Computed values

We ran r²SCAN+rVV10 on the band of the Si-Cl stretch of Cl bonded to Si (one mode per cell) at the reacting site after the step SiH2Cl2(g) → SiH2Cl* + Cl* (at two bonded surface atoms (bare Ge and bare Ge)) on otherwise H-saturated Si(110) surface (1.3 nm² cell) (remark: the product may have lower forms) and found that its harmonic wavenumber is 535 cm-1 and its harmonic wavenumber with D in place of H is 525 cm-1.
We ran HSE06 at r²SCAN's lattice on a V_O-B_Si pair in low quartz (silicon(IV) oxide) (charge 0, C1 symmetry, local vibrational mode: the 2nd highest of 4) (remark: its lab check passed, but had no case like this) and found that its harmonic wavenumber is 1365 cm-1.
We ran r²SCAN+rVV10 on the band of the C-H stretch of CH bonded to two C and Hf (the lower in wavenumber of 2 such; one mode per cell) at the reacting site after the step O-H* + Hf(MeCp)2Me(OMe) → O-Hf(MeCp)2(OMe)* + CH4 on α-Al2O3(0001) (hydroxylated, bridging OH: 15.3 nm⁻²) (1.4 nm² cell) (remark: such values missed their lab check in r2SCAN+rVV10; the product may have lower forms) and found that its harmonic wavenumber is 3130 cm-1, its anharmonic wavenumber (Morse estimate) is 3004 cm-1 and its harmonic wavenumber with D in place of H is 2304 cm-1.
We ran rev-vdW-DF2 on the band of the symmetric N-H stretch of NH2 bonded to Hf and Si (one mode per cell) at the reacting site after the step N-H* + Hf(NEtMe)4 → N-Hf(NEtMe)3* + HNEtMe on β-Si3N4(0001) with 6.0 NH2/nm² and 6.0 NH/nm² (1.5 nm² cell) (remark: such values missed their lab check in r2SCAN+rVV10; the product may have lower forms) and found that its harmonic wavenumber is 3338 cm-1.
We ran rev-vdW-DF2 on the band of the O-H stretch of OH bonded to Hf and Zn (one mode per cell) at the reacting site after the step O-H* + ZnEt2 → O-ZnEt* + C2H6 on OH-covered monoclinic HfO2(-111) (2.3 terminal OH nm⁻², 2.3 bridging OH nm⁻²) (1.3 nm² cell) (remark: such values missed their lab check in r2SCAN+rVV10; the product may have lower forms) and found that its harmonic wavenumber is 3643 cm-1.